Q: What does HSEsol give for the (110) surface of Mn2Fe3Pd3Ni2 (P4mm) (7.6 Å film) (remark: not the ground state)?
A: The net spin moment is 2.10 Bohr magnetons per atom.

Task: estimate the r2SCAN+SOC result for a vanadium atom occupying a Ti lattice site in MgTi2Nb (P4/mmm, no. 123) (substitution level 1/16).
Answer: average DOS within approximately ±0.4 eV of the Fermi level 1.210 states/eV per atom

Q: What does MACE-MPA-0 (machine-learned potential) give for an O(i)⁰ center in Pd5Ag (P4/mmm, no. 123) (in the palladium-rich limit, using a cell of 54 atoms)?
A: The E_f is 0.92 eV.

Task: estimate the DFT (r2SCAN) result for a Va(Nb)⁰ center in TiNbMo2 (Fm-3m, no. 225) (32 atoms/cell).
Answer: average DOS within approximately ±0.4 eV of the Fermi level 1.001 states/eV per atom

Q: What does OFR2 give for Hg substituting for Ga in ScPtGa (P31m) (1 in 9) (remark: doubtful: it includes the strain energy of another functional's geometry)?
A: The substitution energy E_sub is 0.98 eV.

Q: What does MACE-MPA-0 (machine-learned potential) give for Rh8Ni (I4/mmm, no. 139)?
A: The cell volume per atom is 13.9 Å³ per atom.

Q: What does DFT (r2SCAN) give for Ga2MnWO8 (Cmmm, no. 65) (remark: doubtful)?
A: The direction-averaged hole mass mh (harmonic mean) is 2.851 m_0.

Task: estimate the MACE-MPA-0 (machine-learned potential) result for a neutral Se-on-Cu antisite in NaCuMnSe2 (Cm) (30-atom cell, from the pure elements).
Answer: E_f 0.95 eV